Computed values

GGA-PBEsol run on monoclinic Au₂RbKCs₂P₂ in Pm (remark: doubtful) finished: me* = 0.50 m₀